[r²SCAN] low-density a-InGaZnO4 (ρ = 5.53 g/cm³), In atom (bonded to 6 O; 2.72 Å from the defect) at interstitial H (charge +1; as a hydroxyl; nearest metals Ga at 2.4 Å, In at 2.7 Å, Ga at 2.8 Å, Zn at 2.9 Å and Ga at 2.9 Å) (remark: not checked against measurements; a learned potential made the glass; without the cell's charged background, about 0.2 eV higher per unit of positive charge; with the core hole its sign may differ): ΔEB(In 1s, initial state) with respect to the pristine-film In average = 0.10 eV, In 1s binding energy shift in the initial-state approximation, relative to the same atom without the defect = 0.15 eV